{"compound": "orthorhombic BaSrRu2O6", "space_group": "No. 44", "system": "+2% biaxial strain in the (001) plane, other dimensions held", "method": "LDA", "spin polarization around the Fermi energy [%]": -1.28, "⟨σ_∥⟩ (tension positive) [GPa]": 7.954}